Formula; Space group; Method; Permittivity at 633 nm (ε1); Permittivity at 633 nm (ε2)
rhombohedral BaCuNi2; R3m, rhombohedral; r2SCAN; -0.79; 17
Ho5Ni2Sb; I4/mcm; r2SCAN; -1.8; 17
tetragonal GaNbZn2; P4/mmm, tetragonal; r2SCAN; 10; 15
orthorhombic Au2SrZn; Pnma, orthorhombic; r2SCAN; -4.3; 14